Calculations on orthorhombic CaZrO3 (Pnma) with r²SCAN yield a total (electronic + ionic) dielectric constant used for polaron modeling of 37.5 and a mode-averaged longitudinal polar-optical phonon energy of 74 meV.

Calculations on Bi2 Br1 O4 Y1 (P4/mmm, #123) with r²SCAN yield a total (electronic + ionic) dielectric constant used for polaron modeling of 24.0 and a mode-averaged longitudinal polar-optical phonon energy of 44 meV.

With r²SCAN+rVV10, we obtain for HfSnO4 (Cmmm) a total (electronic + ionic) dielectric constant used for polaron modeling of 16.2 and a mode-averaged longitudinal polar-optical phonon energy of 76 meV.

With r²SCAN+rVV10, we obtain for CuPN2 (I-42d) a total (electronic + ionic) dielectric constant used for polaron modeling of 10.2 and a mode-averaged longitudinal polar-optical phonon energy of 102 meV.

With r²SCAN+rVV10, we obtain for orthorhombic ZnGeN2 (Pna21) a total (electronic + ionic) dielectric constant used for polaron modeling of 9.9 and a mode-averaged longitudinal polar-optical phonon energy of 85 meV.